Simulation summary

low-cristobalite SiO2(101) (single-silanol coverage: 4.9 nm⁻²), band of the bend of OH bonded to Si and Ta (mixed with the Si-O stretch of OH bonded to Si and Ta; motion of the slab's own bonds; one mode per cell) at the reacting site before the step Ta-O-H* + HfCl4 → Ta-O-HfCl3* + HCl (earlier: TaCl5 binds at O-H and loses Cl as HCl, then H2O replaces the grafted group's Cl with OH, releasing HCl (four times)), in-plane cell area of 1.6 nm² by r2SCAN+rVV10 (remark: such values missed their lab check in r2SCAN+rVV10) => harmonic vibrational frequency 920 cm-1